{"formula": "Si–N bond cleavage in the silicon nitride cluster model Si(NH2)(OH)2-NHSiH3 by HF with HCl in aqueous solution", "case": "extra explicit H2O: 3, etchant: 1 mol/L, preassociated, mechanism: associative", "xc": "ωB97M-V/SMD//B3LYP-D4", "remark": "this method missed its lab check", "free energy of the pre-reaction complex with respect to the isolated reactants at 25 °C [kJ/mol]": -32.7, "first transition-state free energy with respect to infinitely separated reactants (silicon–fluorine bond formation and hydrogen transfer, 25 °C) [kJ/mol]": -19.7, "G_rel of the 1st intermediate (adduct, T = 25 °C, referenced to separated reactants) [kJ/mol]": -51.5, "ΔG(separated reactants → adduct Int2) at 25 °C [kJ/mol]": -87.5, "relative Gibbs energy of the post-reaction complex (25 °C, separated reactants as zero) [kJ/mol]": -113.0}
{"formula": "aqueous Cd(OH)(H2O)2-TeH + HF reaction (Cd–Te cleavage, CdTe cluster model)", "case": "3 additional explicit waters, etchant concentration 1 mol/L, via initial coordination of the entering group to the metal", "xc": "r2SCAN-D4/SMD//B3LYP-D4", "remark": "this method missed its lab check; a structure keeps a stray imaginary mode; includes the metal's uptake of water; the metal may hold too few waters", "free energy of the pre-reaction complex with respect to the isolated reactants at 25 °C [kJ/mol]": -47.0, "activation free energy from the separated reactants to the first transition state (Cd–F bond formation) at 25 °C [kJ/mol]": -31.8, "free energy at 25 °C of the intermediate with the bond unbroken and a new non-aqua ligand on the metal centre, relative to the isolated reactants [kJ/mol]": -48.0, "G(TS2) − G(separated reactants), Cd–O forming, Cd–Te breaking, 25 °C [kJ/mol]": 21.2, "relative Gibbs energy of the post-reaction complex (25 °C, separated reactants as zero) [kJ/mol]": 8.0}
{"formula": "the aqueous cleavage of the In-As bond of In(OH)2(H2O)-AsH2 (a cluster model of InAs) by HF", "case": "6 further explicit waters, etchant at 1 mol/L, a path on which the metal first binds the new group", "xc": "ωB97M-V/SMD//B3LYP-D4", "remark": "this method missed its lab check; includes the metal's uptake of water; the metal may hold too few waters", "free energy of the pre-reaction complex with respect to the isolated reactants at 25 °C [kJ/mol]": -39.8, "relative Gibbs free energy of transition state 1 (H transfer, 25 °C, separated reactants = 0) [kJ/mol]": 51.7, "G(INT1) − G(separated reactants), intact bond, metal with no new group other than water, 25 °C [kJ/mol]": 13.2, "free energy of the second transition state (formation of the In–F bond) relative to the isolated reactants at 25 °C [kJ/mol]": 29.8, "Gibbs free energy change at 25 °C from the separated reactants to the second intermediate, with the bond intact and a new non-water ligand on the metal center [kJ/mol]": -3.1, "ΔG(separated reactants → In-As cleavage TS3) at 25 °C [kJ/mol]": 8.2}
{"formula": "the aqueous cleavage of the Ge-O bond of Ge(GeH3)(OH)2-OGeH3 (a cluster model of germanium's native oxide) by H3PO4", "case": "3 further explicit waters, etchant at 1 mol/L, associative path", "xc": "LC-ωPBE-D3(BJ)/SMD//B3LYP-D4", "remark": "this method missed its lab check", "free energy of the pre-reaction complex with respect to the isolated reactants at 25 °C [kJ/mol]": 4.5, "first transition-state free energy with respect to infinitely separated reactants (germanium–oxygen bond formation and hydrogen transfer, 25 °C) [kJ/mol]": 46.7, "Gibbs energy of the addition intermediate at 25 °C measured from the isolated reactants [kJ/mol]": 30.2, "relative Gibbs energy of the post-reaction complex (25 °C, separated reactants as zero) [kJ/mol]": 15.0}
{"formula": "the aqueous cleavage of the Zr-O bond of Zr(OH)3-OZr(OH)3 (a cluster model of ZrO2) by water", "case": "6 further explicit waters, in pure water, hydrolysis", "xc": "PBE0-D3(BJ)/SMD//B3LYP-D4", "remark": "this method missed its lab check; includes the metal's uptake of water; the metal may hold too few waters; forms with a further bridge, which can be much lower, were left out", "free energy of the pre-reaction complex with respect to the isolated reactants at 25 °C [kJ/mol]": -74.2, "activation free energy ΔG‡ for breaking the Zr-O bond at 25 °C (referenced to infinitely separated reactants) [kJ/mol]": -37.9, "relative Gibbs energy of the post-reaction complex (25 °C, separated reactants as zero) [kJ/mol]": -45.7}
{"formula": "the aqueous cleavage of the Sn-O bond of Sn(CH3)(OH)2-OSn(OH)2CH3 (a cluster model of a tin-oxo resist) by NH3", "case": "3 further explicit waters, etchant at 1 mol/L, a path on which the metal first binds the new group", "xc": "ωB97M-V/C-PCM//B3LYP-D4", "remark": "this method missed its lab check; includes the metal's uptake of water; the metal may hold too few waters; forms with a further bridge, which can be much lower, were left out", "free energy of the pre-reaction complex with respect to the isolated reactants at 25 °C [kJ/mol]": -27.3, "activation free energy from the separated reactants to the first transition state (Sn–N bond formation) at 25 °C [kJ/mol]": -8.0, "free energy at 25 °C of the intermediate with the bond unbroken and a new non-aqua ligand on the metal centre, relative to the isolated reactants [kJ/mol]": -41.0, "Gibbs free energy change ΔG on going from the separated reactants to the second TS (Sn–O scission) at 25 °C [kJ/mol]": -14.8, "relative Gibbs energy of the post-reaction complex (25 °C, separated reactants as zero) [kJ/mol]": -20.4}
{"formula": "oxidation of the Si-H bond of Si(OH)3-H by H2O2 in aqueous NH3", "case": "3 extra explicit H2O, preassociated etchant at 1 mol/L, multistep oxidation", "xc": "DLPNO-CCSD(T)/CBS//B3LYP-D4 plus ωB97M-V/SMD solvation", "remark": "this method missed its lab check", "free energy of the pre-reaction complex with respect to the isolated reactants at 25 °C [kJ/mol]": 16.5, "activation free energy from the separated reactants to the first transition state (Si–O bond formation) at 25 °C [kJ/mol]": 53.5, "Gibbs energy of the addition intermediate at 25 °C measured from the isolated reactants [kJ/mol]": 35.0, "ΔG‡ of TS2 for H transfer with O–H formation, Si–H cleavage and O–O cleavage at 25 °C, measured from the separated reactants [kJ/mol]": 76.7, "relative Gibbs energy of the post-reaction complex (25 °C, separated reactants as zero) [kJ/mol]": -431.2}
{"formula": "aqueous WO2(OH)-OWO2OH + HF reaction (W–O cleavage, WO3 cluster model)", "case": "6 additional explicit waters, etchant concentration 1 mol/L, via initial coordination of the entering group to the metal", "xc": "ωB97M-V/C-PCM//B3LYP-D4", "remark": "this method missed its lab check; includes the metal's uptake of water; the metal may hold too few waters; forms with a further bridge, which can be much lower, were left out", "free energy of the pre-reaction complex with respect to the isolated reactants at 25 °C [kJ/mol]": -99.1, "first transition-state free energy with respect to infinitely separated reactants (tungsten–fluorine bond formation and hydrogen transfer, 25 °C) [kJ/mol]": -68.0, "free energy of intermediate 1 (bond not yet cleaved, new ligand other than water bound to the metal) at 25 °C with respect to the separated reactants [kJ/mol]": -131.4, "ΔG of TS2 vs. separated reactants (H transfer, 25 °C) [kJ/mol]": -75.9, "Gibbs free energy change at 25 °C from the separated reactants to the second intermediate, with the bond intact and a new non-water ligand on the metal center [kJ/mol]": -108.9, "ΔG(separated reactants → W-O cleavage TS3) at 25 °C [kJ/mol]": -59.0}
{"formula": "wet-etch step in which aqueous F⁻ breaks the Si-O bond of the SiO2 cluster model SiF3-OSiH3", "case": "associative path, 1 extra explicit water, 1 M etchant", "xc": "LC-ωPBE-D3(BJ)/SMD//B3LYP-D4", "remark": "this method missed its lab check; with so few waters the separated reactants lie too high, so the etchant seems too reactive", "free energy of the pre-reaction complex with respect to the isolated reactants at 25 °C [kJ/mol]": 28.9, "G_rel of the 1st intermediate (adduct, T = 25 °C, referenced to separated reactants) [kJ/mol]": -46.9, "ΔG(separated reactants → TS2) for Si–F bond formation with transfer of H at 25 °C [kJ/mol]": 19.7, "ΔG(separated reactants → adduct Int2) at 25 °C [kJ/mol]": -52.1, "G_rel of the 3rd TS (H transfer, T = 25 °C, zero at separated reactants) [kJ/mol]": 4.4, "Gibbs free energy change for forming the third intermediate (adduct) from the isolated reactants at 25 °C [kJ/mol]": -30.0}
{"formula": "aqueous Si–N bond breaking in Si(OH)2F–NHSiH3 (model cluster for silicon nitride) by the HO2⁻ ion without breaking its O–O bond", "case": "plus 3 explicit H2O, etchant conc. 1 M, proceeding associatively", "xc": "PBE0-D3(BJ)/SMD//B3LYP-D4", "remark": "this method missed its lab check", "free energy of the pre-reaction complex with respect to the isolated reactants at 25 °C [kJ/mol]": -25.3, "activation free energy from the separated reactants to the first transition state (Si–O bond formation) at 25 °C [kJ/mol]": 11.3, "G_rel of the 1st intermediate (adduct, T = 25 °C, referenced to separated reactants) [kJ/mol]": -12.8, "ΔG(separated reactants → adduct Int2) at 25 °C [kJ/mol]": 8.9, "ΔG(separated reactants → Si-N cleavage TS3) at 25 °C [kJ/mol]": 21.6, "relative Gibbs energy of the post-reaction complex (25 °C, separated reactants as zero) [kJ/mol]": -33.9}
{"formula": "reaction of the Ga2O3 model cluster Ga(OH)2(H2O)-OGa(OH)2(H2O) with two molecules of HF in water that breaks the Ga–O bond", "case": "3 additional explicit water molecules, 1 M preassociated etchant, incoming ligand binds to the metal first", "xc": "PBE0-D3(BJ)/SMD//B3LYP-D4", "remark": "this method missed its lab check; includes the metal's uptake of water; the metal may hold too few waters; forms with a further bridge, which can be much lower, were left out", "free energy of the pre-reaction complex with respect to the isolated reactants at 25 °C [kJ/mol]": -19.1, "activation free energy from the separated reactants to the first transition state (Ga–F bond formation) at 25 °C [kJ/mol]": 1.1, "free energy of intermediate 1 (bond not yet cleaved, new ligand other than water bound to the metal) at 25 °C with respect to the separated reactants [kJ/mol]": -41.9, "free energy of the second transition state (formation of the Ga–F bond) relative to the isolated reactants at 25 °C [kJ/mol]": -14.3, "ΔG(separated reactants → Ga-O cleavage TS3) at 25 °C [kJ/mol]": -15.9}
{"formula": "the aqueous oxidation of the Ge-Ge bond of Ge(OH)3-GeH3 (a cluster model of germanium) by ClO⁻", "case": "3 further explicit waters, etchant at 1 mol/L, one-step oxidation", "xc": "LC-ωPBE-D3(BJ)/SMD//B3LYP-D4", "remark": "this method missed its lab check", "free energy of the pre-reaction complex with respect to the isolated reactants at 25 °C [kJ/mol]": 29.4, "Gibbs energy of the transition state relative to the separated reactants (2 Ge-O bonds form, Ge-Ge breaks and O-Cl breaks, 25 °C) [kJ/mol]": 107.9, "relative Gibbs energy of the post-reaction complex (25 °C, separated reactants as zero) [kJ/mol]": -331.5}